Formula & Space group & Case & Theory & Remark & Result & measured \\
\hline
orthorhombic titanium gallium carbide (Ti₃GaC) & Cmmm, no. 65 & neutral V_C, 30 atoms per supercell, pure elements as reference & LDA & doubtful: it includes the strain energy of another functional's geometry & energy of formation 2.70 eV & - \\
monoclinic vanadium niobium oxide (VNbO₄) & C2/c, no. 15 & - & GGA-PBEsol & - & near-Fermi-level density of states (DOS, window half-width ≈ 0.4 eV) 0.482 states/eV per atom; spin polarisation of the electronic states near the Fermi level 66.68 %; maximum site-projected spin moment 1.302 μ_B & - \\
rhombohedral CuP₂BiSe₆ & R3̄, no. 148 & two-dimensional (2D) nanosheet, 1 monolayer & HSEsol & doubtful & ionization potential (IP) 6.37 eV & - \\
tetragonal LaCu₃Ga₄ intermetallic & P4/mmm, no. 123 & neutral Ga_Cu (8-fold site), 32-atom host supercell & r²SCAN & - & near-Fermi-level density of states (DOS, window half-width ≈ 0.4 eV) 0.424 states/eV per atom & - \\
CdMn2Br6 & - & sheet & r2SCAN+rVV10 & - & maximum site-projected spin moment 4.614 μ_B & - \\
monoclinic lead tin telluride (Pb₅SnTe₆) & C2/m, no. 12 & (010) slab, slab thickness = 20.4 Å & BEEF-vdW & - & ionization potential (IP) 4.70 eV & - \\
delafossite PdCoO2 & R-3m & W substituting for Co, 25% W & HSE06 & - & near-Fermi-level density of states (DOS, window half-width ≈ 0.4 eV) 0.346 states/eV per atom & - \\
RuWO5 & Pmma & neutral O vacancy (next to 2 Ru and 1 W), 28-atom cell & MS0 & - & near-Fermi-level density of states (DOS, window half-width ≈ 0.4 eV) 0.195 states/eV per atom & - \\
orthorhombic Mg₂Sc₂Zr intermetallic & Fmmm, no. 69 & - & r²SCAN & - & near-Fermi-level density of states (DOS, window half-width ≈ 0.4 eV) 0.822 states/eV per atom & - \\
orthorhombic Pb₄S₃Se & Pmmn, no. 59 & - & HSE06 & - & theoretical direct gap Eg,dir 0.855 eV & - \\
monoclinic tin rhenium sulfide (SnReS₄) & Cm, no. 8 & - & vdW-DF3-opt2 & - & near-Fermi-level density of states (DOS, window half-width ≈ 0.4 eV) 0.337 states/eV per atom & - \\
W2Ru5Co & Amm2 & - & LDA & - & near-Fermi-level density of states (DOS, window half-width ≈ 0.4 eV) 0.932 states/eV per atom & - \\
Ca5MgGa2 & Fmmm & Cd substituting for Ca (14-fold site), 1 in 20 & r²SCAN & - & a-axis length 11.45 Å; lattice constant b 11.46 Å; c-axis lattice parameter 15.21 Å; average nearest-neighbor distance at the 14-coordinate dopant site 3.494 Å; ΔV/V (per-atom volumes) -1.654 % & - \\
orthorhombic Sc₂Ru₃Al intermetallic & Cmmm, no. 65 & (010) slab, slab thickness = 19.7 Å & vdW-DF3-opt2 & - & surface formation energy 2.16 J/m^2 & - \\
trigonal InGa₅As₄Sb₂ & P3m1, no. 156 & - & r²SCAN & - & a-axis length 4.175 Å; c-axis lattice parameter 20.47 Å & - \\
orthorhombic BaCaCdPAs & Cmc2₁, no. 36 & - & PET-MAD-S 1.6 (machine-learned potential) & - & compression modulus 45 GPa & - \\
(112̄0)-oriented hexagonal Zr₄InC₂S surface & P6̄m2, no. 187 & slab thickness = 8.4 Å & r2SCAN+D3(BJ) & - & WF 3.06 eV & - \\
tetragonal TiTa₃Mo₄ intermetallic & P4/mmm, no. 123 & Hf_Ta (site 2 of 3), 1/12 substitution & HSE06 & - & substitutional energy 0.89 eV & - \\
trigonal calcium zinc silicide (Ca₂Zn₆Si₃) & P31m, no. 157 & neutral V_Zn (4-fold site), 33 atoms per supercell, pure elements as reference & LDA & doubtful: it includes the strain energy of another functional's geometry & energy of formation 1.44 eV & - \\
vanadium aluminum carbide MAX phase & P6₃/mmc, no. 194 & Ag_Al, 1/8 substitution & HSE06 & - & near-Fermi-level density of states (DOS, window half-width ≈ 0.4 eV) 0.441 states/eV per atom & - \\
Zn2SeTe & P3m1 & neutral Te-on-Se antisite, 36-atom cell & PBE0 & - & theoretical maximum gap around the Fermi energy 2.295 eV; theoretical E_LUMO − E_HOMO 2.295 eV & undoped ZnSe0.5Te0.5 (alloy, F-43m): band gap 2.12 eV \\
MgLa2VO6 & R-3 & (11-20) surface, 11.1 Å film & HISS & doubtful: this k-mesh is coarse for a metal & ionization potential (IP) 6.55 eV & - \\
tetragonal niobium tungsten silicide (NbW₂Si₆) & I4/mmm, no. 139 & (110) slab, slab thickness = 9.1 Å & r²SCAN & - & WF 4.21 eV & - \\
tetragonal platinum germanide (Pt₈Ge) & I4/mmm, no. 139 & (100) slab, slab thickness = 12.4 Å & HSE06 & doubtful: it includes the strain energy of another functional's geometry & surface formation energy 1.70 J/m^2 & - \\
triclinic scandium indium nitride (ScInN₂) & P1, no. 1 & Ti_Sc (site 3 of 3), 1/6 substitution & WC & - & substitutional energy 0.92 eV & - \\
TaCoSi & Pnma & neutral Co-on-Si antisite, 24-atom cell & r2SCAN+rVV10 & - & near-Fermi-level density of states (DOS, window half-width ≈ 0.4 eV) 0.535 states/eV per atom & - \\
orthorhombic potassium indium sulfide (KInS) & Cmcm, no. 63 & - & HSE06 & doubtful: it includes the strain energy of another functional's geometry & heat of formation -0.85 eV/atom & - \\
LaRuGe & P4/nmm & neutral Ru vacancy, 24-atom cell & GGA-PBEsol & - & near-Fermi-level density of states (DOS, window half-width ≈ 0.4 eV) 0.758 states/eV per atom & - \\
hexagonal tungsten niobium sulfide (WNbS₄) & P6̄m2, no. 187 & Re_Nb, 1/4 substitution & LDA & doubtful: it includes the strain energy of another functional's geometry & substitutional energy 0.46 eV & - \\
HfTaSi & P4/mbm & - & AM05 & - & volume 16.8 Å^3/atom & - \\
tetragonal Nb₂MoRu intermetallic & P4/mmm, no. 123 & - & HSE06 & - & near-Fermi-level density of states (DOS, window half-width ≈ 0.4 eV) 0.316 states/eV per atom & - \\
melilite-type Sr₂CuSi₂O₇ & - & - & HSE06 & - & C44 33.95 GPa; maximum site-projected spin moment 0.789 μ_B; Poisson's ratio (Hill) 0.297; longitudinal wave velocity of the polycrystalline aggregate 6.169 km/s; polycrystalline shear wave velocity 3.314 km/s; elastic Debye temperature θD 457.5 K & - \\